formula & space group & case & method & result & expt. \\
\hline
NiAs-type MgS & - & - & r²SCAN+rVV10 & shear modulus μ 50 GPa; Young's modulus E 125 GPa & - \\
YBiSn2O7 & Imma & - & r²SCAN+rVV10 & formation energy per atom -2.3 eV atom⁻¹ & - \\
Sr4Ta2O9 & P-3c1 & - & DD-r²SCANH with spin-orbit coupling & calculated E_g 7.1 eV & Sr4Ta2O9 (cubic): band gap 4.81 eV (powder) \\
MnSi₂O₆ & P4₂/mnm & (101) slab & r²SCAN+U & specific surface energy 1.3 J m-2 & - \\